Calculated properties

formula  space group  theory  remark  result
Fe8Co4SnGe3  P-43m  SevenNet-l3i5 (machine-learned potential)  -  Voigt–Reuss–Hill shear modulus 29.45 GPa; E_Hill 82.12 GPa; elastic stiffness c11 133.1 GPa; elastic stiffness c12 127.8 GPa; elastic stiffness c44 85.84 GPa; Poisson's ratio (Hill) 0.394
SnSe2 (tin(IV) selenide)  R-3m  HSE06+D3  -  Voigt–Reuss–Hill shear modulus 14.53 GPa; E_Hill 36.49 GPa; elastic stiffness c11 106.9 GPa; elastic stiffness c12 26.21 GPa; elastic stiffness c13 6.40 GPa; elastic stiffness c33 17.03 GPa
Au4Mn2Li3  C2/m  PET-OMat-S (machine-learned potential)  -  Voigt–Reuss–Hill shear modulus 24.80 GPa; E_Hill 66.56 GPa; Poisson's ratio (Hill) 0.342; longitudinal sound velocity v_l (polycrystalline) 3.130 km/s; polycrystalline transverse sound velocity 1.535 km/s; elastic-constant Debye temperature T_D 203.3 K
CaIn2Se4  P-42m  PET-OMat-S (machine-learned potential)  -  Voigt–Reuss–Hill shear modulus 5.32 GPa; E_Hill 14.89 GPa; elastic stiffness c11 34.14 GPa; elastic stiffness c12 29.52 GPa; elastic stiffness c13 16.61 GPa; elastic stiffness c33 32.37 GPa
Cu4NiAl5  P4/mmm  PET-OMat-S (machine-learned potential)  -  Voigt–Reuss–Hill shear modulus 27.66 GPa; E_Hill 77.17 GPa; elastic stiffness c11 144.4 GPa; elastic stiffness c12 121.9 GPa; elastic stiffness c13 121.2 GPa; elastic stiffness c33 119.0 GPa
Mg4ZrNbFe2Rh8  I4/mmm  PET-OMat-S (machine-learned potential)  -  Voigt–Reuss–Hill shear modulus 67.42 GPa; E_Hill 177.1 GPa; elastic stiffness c11 225.6 GPa; elastic stiffness c12 119.2 GPa; elastic stiffness c13 125.9 GPa; elastic stiffness c33 228.2 GPa
La2OsRu2Ni  C2/m  MACE-MPA-0 (machine-learned potential)  -  Voigt–Reuss–Hill shear modulus 32.26 GPa; E_Hill 90.05 GPa; Poisson's ratio (Hill) 0.396; longitudinal sound velocity v_l (polycrystalline) 4.153 km/s; polycrystalline transverse sound velocity 1.727 km/s; elastic-constant Debye temperature T_D 219.3 K
Mn4Fe  I4/m  MACE-MPA-0 (machine-learned potential)  doubtful: it relaxed to a cell whose proportions differ from the given one's by over 8%  Voigt–Reuss–Hill shear modulus 75.33 GPa; E_Hill 187.9 GPa; elastic stiffness c11 237.1 GPa; elastic stiffness c12 24.30 GPa; elastic stiffness c13 107.9 GPa; elastic stiffness c33 159.3 GPa
MgNi6Ga  P4/mmm  MACE-MPA-0 (machine-learned potential)  -  Voigt–Reuss–Hill shear modulus 65.70 GPa; E_Hill 170.7 GPa; elastic stiffness c11 191.7 GPa; elastic stiffness c12 114.5 GPa; elastic stiffness c13 119.8 GPa; elastic stiffness c33 183.2 GPa
RbZn2Br5  C2  DFT (PBEsol)  -  Voigt–Reuss–Hill shear modulus 4.10 GPa; E_Hill 10.62 GPa; Poisson's ratio (Hill) 0.296; longitudinal sound velocity v_l (polycrystalline) 1.880 km/s; polycrystalline transverse sound velocity 1.012 km/s
CsRb2ReO4  I-42m  MACE-MPA-0 (machine-learned potential)  -  Voigt–Reuss–Hill shear modulus 9.41 GPa; E_Hill 25.69 GPa; elastic stiffness c11 67.44 GPa; elastic stiffness c12 30.90 GPa; elastic stiffness c13 19.99 GPa; elastic stiffness c33 32.96 GPa
CdH2F4  Fddd  PET-MAD-S 1.6 (machine-learned potential)  -  Voigt–Reuss–Hill shear modulus 19.20 GPa; E_Hill 52.86 GPa; Poisson's ratio (Hill) 0.376; longitudinal sound velocity v_l (polycrystalline) 4.685 km/s; polycrystalline transverse sound velocity 2.087 km/s; elastic-constant Debye temperature T_D 322.8 K
CH4N2O  P4/nmm  SevenNet-0+D3(BJ) (machine-learned potential)  -  Voigt–Reuss–Hill shear modulus 6.22 GPa; E_Hill 17.06 GPa; elastic stiffness c11 35.55 GPa; elastic stiffness c12 13.44 GPa; elastic stiffness c13 14.39 GPa; elastic stiffness c33 44.88 GPa
Ti7W5  Cmmm  PET-OMat-S (machine-learned potential)  -  Voigt–Reuss–Hill shear modulus 43.67 GPa; E_Hill 119.6 GPa; Poisson's ratio (Hill) 0.370; longitudinal sound velocity v_l (polycrystalline) 4.491 km/s; polycrystalline transverse sound velocity 2.042 km/s; elastic-constant Debye temperature T_D 268.8 K
RbZn4P3  R-3m  MACE-MPA-0 (machine-learned potential)  -  Voigt–Reuss–Hill shear modulus 22.36 GPa; E_Hill 57.63 GPa; elastic stiffness c11 93.38 GPa; elastic stiffness c12 39.64 GPa; elastic stiffness c13 24.11 GPa; elastic stiffness c33 60.95 GPa
Rh2Co  C2/m  PET-OMat-S (machine-learned potential)  -  Voigt–Reuss–Hill shear modulus 96.83 GPa; E_Hill 243.0 GPa; largest normal-mode wavenumber at the simulation cell's Brillouin-zone center 246.9 cm-1; Poisson's ratio (Hill) 0.255; longitudinal sound velocity v_l (polycrystalline) 5.141 km/s; polycrystalline transverse sound velocity 2.949 km/s